Computed values

At the r2SCAN meta-GGA level, KSn<sub>2</sub>Sb<sub>2</sub> [#166] shows an E<sub>f</sub> of -0.26 eV per atom.
At the r2SCAN meta-GGA level, Zr3CN2 [I4/mmm] shows a computed band-gap energy of 0.00 eV.
At the r2SCAN meta-GGA level, the (001) surface of BiIrMo3O12 [P21/c] (on: cation) shows an adsorption energy for H<sub>2</sub>O bound to a cationic metal or metalloid centre of -1.67 eV, an adsorption energy for NH<sub>3</sub> bound to a cationic metal or metalloid centre of -2.58 eV and a relative energy of adsorption ΔE<sub>ad</sub>(H<sub>2</sub>O) − ΔE<sub>ad</sub>(NH<sub>3</sub>) at a surface metal or metalloid ion of 0.91 eV.
According to r2SCAN+rVV10, RbTaW<sub>2</sub>Se<sub>6</sub> [#193] has a G-modulus of 24 GPa and a Young's modulus of 61 GPa.
According to r2SCAN meta-GGA, ordered CuGaTe<sub>1.5</sub>Se<sub>0.5</sub> [#5] has a clamped-ion permittivity ε<sub>∞</sub> computed with the r2SCAN functional of 11.16.
According to r2SCAN, against HSE06's band edges, substitutional Na on the Ca site in CaHgO<sub>2</sub> [#166] has a dopant acceptor level above the VBM of 0.75 eV and an energy separation between the deepest defect level and the nearest band edge of 0.75 eV.
At the r2SCAN meta-GGA level, VNi<sub>2</sub>Bi [#129] shows a ρ of 9.36 g/cm³, an energy above the lowest-energy combination of other phases of 112 meV per atom, an E<sub>coh</sub> of 4.12 eV per atom and a total density of states (TDOS) at E<sub>F</sub> of 0.60 per eV per atom.
At the r2SCAN+rVV10 level, Bi<sub>2</sub>In<sub>3</sub>S<sub>7</sub> [#36] shows a net magnetic moment μ of 0.00 μ_B/atom.
At the r2SCAN+U level, KBa<sub>23</sub>Co<sub>7</sub>O<sub>36</sub>(NO<sub>4</sub>) [#5] shows a maximum on-site magnetic moment of 2.95 μ_B, a volume magnetization μ<sub>0M</sub> of 0.05 T and an E(lowest non-FM order) − E(FM) of -2 meV per magnetic atom.
At the RPBE level, MgV<sub>10</sub>Cu<sub>7</sub>(001) [#38] (remark: on the MgCu side of (001), C next to Cu, O to Mg) shows a RPBE energy barrier for CO<sub>2</sub> dissociation from the molecularly adsorbed state of 1.18 eV, a DFT-RPBE CO<sub>2</sub> dissociation barrier starting from the gas-phase molecule of 0.34 eV and a DFT-RPBE transition state energy for dissociative chemisorption of CO<sub>2</sub> of 0.34 eV.
At the r2SCAN meta-GGA level, HfTi2TaVC5 [Cm] shows an E<sub>f</sub> of -0.83 eV per atom.
According to r2SCANh, Ba<sub>23</sub>SnMo<sub>8</sub>O<sub>48</sub> [#1] has an E<sub>f</sub> of -2.75 eV per atom.
At the r2SCAN+rVV10 level, HoErWB<sub>6</sub>(231) [#55] shows a work function φ of 3.78 eV.
At the r2SCAN meta-GGA level, LaZr<sub>4</sub>C<sub>2</sub>N<sub>3</sub>(10-110) [#166] (remark: on (1 0 −1 10), N next to La, H to N) shows a final-state energy for NH<sub>3</sub> dissociation onto adjacent sites (r2SCAN) of -1.43 eV.
According to r2SCAN meta-GGA, NaBeAsO<sub>4</sub> [#82] has a compression modulus of 65 GPa.
According to r2SCAN meta-GGA, MoCoSi [P-62m] has a compression modulus of 245 GPa.
According to r2SCAN meta-GGA, Sc6IrO12 [R-3] has a compression modulus of 178 GPa.
At the DFT (PBEsol) level, W<sub>2</sub>Co<sub>3</sub>Ge(11-22) [#194] (spin polarisation off) shows a work function φ of 4.69 eV.
At the RPBE level, MgNi<sub>26</sub>Pd<sub>2</sub>In<sub>8</sub>Ga<sub>3</sub>N<sub>8</sub>(001) [#6] shows a RPBE ΔE<sub>ads</sub>(*O) of 0.87 eV, a *CO adsorption energy ΔE from RPBE of -0.92 eV and a RPBE-calculated ΔE<sub>ads</sub>(O) − ΔE<sub>ads</sub>(CO) of 1.79 eV.
According to optB86b-vdW, Y<sub>3</sub>O<sub>3</sub>(OH)Se [#166] has a mean atomic volume of 14.7 Å³/atom.
At the r2SCAN meta-GGA level, a neutral N monovacancy in Zr<sub>15</sub>WO<sub>9</sub>N<sub>16</sub> [#146] shows a vacancy-induced change in total magnetic moment of 0.98 μ_B.
According to r2SCAN meta-GGA, YBiO(201) [#129] has a surface energy of 0.50 J/m2.
According to r2SCAN meta-GGA, Sr<sub>7</sub>CuIr<sub>16</sub>O<sub>48</sub> [#5] has a net magnetic moment μ of 0.01 μ_B/atom.
According to r2SCAN+rVV10, La<sub>4</sub>LuON<sub>4</sub>(100) [#12] has a surface energy of 1.16 J/m2.
At the r2SCAN meta-GGA level, ordered Sr<sub>0.5</sub>Ca<sub>0.5</sub>O<sub>2</sub> [#13] shows a mean atomic volume of 13.2 Å³/atom.
At the r2SCAN+rVV10 level, Lu<sub>5</sub>Se<sub>6</sub>S<sub>2</sub> [#212] shows a net magnetic moment μ of 0.00 μ_B/atom.
At the HSEsol level, Mg<sub>13</sub>ZnGe<sub>14</sub>Sb<sub>27</sub>P [#1] shows a computed band-gap energy of 1.03 eV.
At the the study of adsorption in HSE06 (starting from r2SCAN+rVV10's structures) level, ZnBeTe<sub>2</sub>(112) [#115] shows a CO adsorption energy (HSE06) of -0.68 eV.
At the r2SCANh level, InSbSe [#156] shows a mean atomic volume of 33.3 Å³/atom.
At the r2SCAN meta-GGA level, In<sub>2</sub>Zr<sub>6</sub>C<sub>3</sub>Se<sub>6</sub> [#176] shows a mean atomic volume of 20.6 Å³/atom.
At the r2SCAN meta-GGA level, ordered KTa<sub>0.5</sub>Nb<sub>0.5</sub>O<sub>3</sub> [#38] shows a mean atomic volume of 12.8 Å³/atom.
At the the study of a defect (r2SCAN+rVV10, against HSE06's band edges) level, H in an interstitial position in NaGeB<sub>3</sub> [#166] shows a defect formation energy E<sub>f</sub> (E<sub>F</sub> at midgap, most favorable chemical potentials) of 2.44 eV.